DFT results

HSE06 gives Cu$_3$Ga$_8$Ge$_4$ (C2) a near-Fermi-level density of states (DOS, window half-width ≈ 0.4 eV) of 0.242 states/eV per atom.
MACE-MPA-0 (machine-learned potential) predicts that RhPt$_4$ (I4/m) has an enthalpy of formation of 0.0 eV/atom.
PBEsol gives a neutral Ga-on-P antisite (site 3 of 3) in Ga$_2$Al$_2$NP$_3$ (P1) (32-atom supercell, referenced to the pure elements) a formation energy of 2.7 eV.
PET-OMat-S (machine-learned potential) predicts that Cs$_4$TeHI (I4mm) has a compression modulus of 9 GPa.
HSE06 gives a (100)-oriented Sr$_2$Cu$_2$ZnO$_2$Se$_2$ surface (I4/mmm) (6.0 Å thick) a mean nearest-neighbour distance of 2.298 Å, an extent of the slab's atomic coordinates along the surface normal of 4.533 Å and a smallest interatomic separation of 2.006 Å.
HSE06 predicts that a (0001)-oriented VIr$_3$ surface (P6$_3$/mmc) (4.3 Å thick) (remark: doubtful: it includes the strain energy of another functional's geometry) has a specific surface energy of 2.8 J m-2.
HISS predicts that a (010)-oriented V$_2$Ni$_{13}$ surface (P$\bar{1}$) (11.4 Å thick) has a near-Fermi-level density of states (DOS, window half-width ≈ 0.2 eV) of 0.542 states/eV per atom.
r2SCAN+D3(BJ)-ATM gives the neutral Zn vacancy (8-fold site) in SrMg$_6$Zn$_4$ (P$\bar{6}$m2) (periodic cell with 33 atoms) a near-Fermi-level density of states (DOS, window half-width ≈ 0.4 eV) of 0.378 states/eV per atom.
r2SCAN predicts that N substituting for O (4-fold site) in NaMnGe2O6 (C2/c) (8.33% N) has a total magnetic moment per cell of 7 Bohr magnetons and a maximum local spin moment of 3.457 Bohr magnetons.
r2SCAN gives Ga$_6$PSb$_5$ (C2) a theoretical band gap of 0.5 eV.
r2SCAN predicts that CsCl$_2$ (C2/m) (remark: doubtful: it includes the strain energy of another functional's geometry) has an enthalpy of formation of -1.6 eV/atom.
BEEF-vdW predicts that a neutral B interstitial in Zr6BI12 (R-3) (38-atom cell, from the pure elements) (remark: doubtful: it includes the strain energy of another functional's geometry) has a formation energy of 1.3 eV.